Simulation summary

Formula, System, Functional, Remark, "Infrared intensity (per cell, field normal to the surface) [km/mol]"
hydroxylated (101) face of α-cristobalite SiO2 with 4.9 OH nm⁻² present as single silanols, "band of the O-H stretch of weakly hydrogen-bonded OH bonded to Hf and Si (one mode per cell) at the reacting site after the step O-HfI3* + H2S → O-HfI2(SH)* + HI (earlier: HfI4 binds at O-H and loses I as HI), in-plane cell area of 1.6 nm²", rev-vdW-DF2, not checked against measurements; the product may have lower forms, 0.3